First-principles data

Ba2AuO2Br (R-3m) was studied in r2SCAN meta-GGA, where its energy of formation equals -2.2 eV/atom.